Ca2HfNb3Ir4 [C222] / r2SCAN / cell parameter a: 6.314 Å / b-axis length: 10.49 Å / cell parameter along the c axis: 6.316 Å / volumetric mass density: 10.37 g/cm³ / mean NN distance: 2.733 Å / min. Hf–1NN distance: 2.647 Å
Mo4Rh8Co3Ru [Cm] / MACE-MPA-0 (machine-learned potential) (remark: without LO-TO splitting) / maximum zone-center phonon frequency (no LO-TO splitting): 241 cm⁻¹
cubic spinel ZnGa2O4, +1.5% biaxial strain in the (001) plane / LDA / computed energy band gap: 2.4 eV
CaSnCl4 [C2/m] / rev-vdW-DF2 / average electron effective mass: 0.86 m_e
tetragonal RbCuCoTe2 [I-4m2, tetragonal], on the lattice of RbCuMnTe2 / HSE06 / total magnetic moment per atom: 0.6 μB per atom
rhombohedral CoNi3Si4 [R3, rhombohedral], +2% biaxial strain in the (11-20) plane / PBEsol / density of states N(E) averaged over approximately EF ± 0.2 eV: 0.305 states/eV per atom / energy difference ΔE with respect to the unstrained lattice: 8.613 meV/atom / average in-plane normal stress (+ tensile, − compressive): 6.098 GPa
orthorhombic NiVO4 [Imma, orthorhombic], -1.2% biaxial strain in the (001) plane / r2SCAN / cell parameter a: 5.632 Å / b-axis length: 6.046 Å / cell parameter along the c axis: 6.757 Å / volumetric mass density: 5.013 g/cm³ / mean NN distance: 1.771 Å / min. Ni–1NN distance: 1.848 Å
tetragonal NpCuPO [P4/nmm, tetragonal] / PBEsol / density of states N(E) averaged over approximately EF ± 0.2 eV: 1.355 states/eV per atom / degree of spin polarisation around EF: 95.57 % / maximum spin magnetic moment on a single atom: 3.190 μ_B
orthorhombic Ca8BiSbTe4Br2 [C222, orthorhombic] / vdW-DF-cx (remark: doubtful: it includes the strain energy of another functional's geometry) / heat of formation: -1.7 eV/atom
C6H6O7 [P212121] / TASK / computed energy band gap: 5.4 eV
triclinic Ag2B2S3Se [P1, triclinic], P1 order with 42% unlike pairs / PET-OMat-S+D3(BJ) (machine-learned potential) / modulus of rigidity (Hill average): 25.99 GPa / polycrystalline Young's modulus (Hill): 70.99 GPa / ω_max(Γ) of the simulation cell: 690.5 cm⁻¹ / configurational energy relative to the ordered C2 structure containing 46% unlike pairs: 4.140 meV/atom / Hill-averaged Poisson ratio: 0.366 / speed of sound (longitudinal, polycrystalline): 4.841 km s⁻¹
hexagonal SnZnS2 [P63mc, hexagonal] / r²SCAN+rVV10 / heat of formation: -0.6 eV/atom